Simulation summary

r2SCAN gives platinum on the indium site in InP (indium phosphide) (minimum-energy configuration at every charge state) (remark: the spin is unsure) a diagonal component of the isotropic elastic dipole tensor, P_11 = P_22 = P_33 (charge state 0, positive for lattice expansion) of -5.8 eV.